Calculated properties

formula	case	functional	remark	quadrupole interaction constant C_Q of the ⁷¹Ga nucleus [MHz]
a-GaZnO (Ga:Zn = 1:1)	Ga atom (bonded to 4 O; 2.63 Å from the defect) at interstitial H (charge -1; as a hydroxyl; nearest metals Zn at 2.3 Å, Zn at 2.4 Å, Ga at 2.6 Å, Zn at 2.9 Å and Ga at 2.9 Å)	LAK on r²SCAN geometries	such values missed their lab check; a learned potential made the glass; metals trap two of the electrons; includes a lasting rearrangement of the glass; the sign means little, as η is near 1	-12.1